DFT results

At the transition-state theory on r2SCAN+rVV10 level, one Ar atom in Si4O5N2 with an amorphous structure (at the migration bottleneck of one glass model, inside a ring with 7 Si, 3 N and 4 O members, centred 2.15 Å from the nearest atom before gas insertion, tightest contact 2.57 Å from guest Ar to host O) (remark: not checked against measurements; a learned potential made the glass; uncertain by an order of magnitude or more; a real film may be far more permeable) shows a log10 P at 25 °C for that cell (dilute-gas permeability P in mol/(m·s·Pa)) of -37.4, a log10 P at 200 °C for that cell (dilute-gas permeability P in mol/(m·s·Pa)) of -28.8, a log10 P at 400 °C for that cell (dilute-gas permeability P in mol/(m·s·Pa)) of -24.5 and a log10 P at 900 °C for that cell (dilute-gas permeability P in mol/(m·s·Pa)) of -20.1.

At the PBEsol + non-self-consistent spin-orbit coupling on rescaled r2SCAN geometries level, a free-standing 0.85 nm thick (0001) film of Ru in P63/mmc (4 atomic layers) shows a density of states at the Fermi level of 1.25 states/(eV atom).

At the ωB97M-V//r2SCAN+rVV10 level, the reaction H* + H* → H2(g) (recombinative desorption; both atoms leave one Ge atom) with both atoms from the first of two neighbouring top atoms that aren't dimerised (GeH-H and GeH-H) on H-covered Si(001)-2×1, with its top layer of Ge (2.36 nm² supercell) (remark: r2SCAN+rVV10 missed its lab check on barriers) shows an activation energy Ea of 1.80 eV and a reverse reaction barrier relative to the adsorbed product state of 0.52 eV.

At the ωB97X-D3(BJ) level, gaseous ClOF⁺ (doublet, cation of: fluorooxochlorine) shows a zero-point energy EZP of 0.151 eV.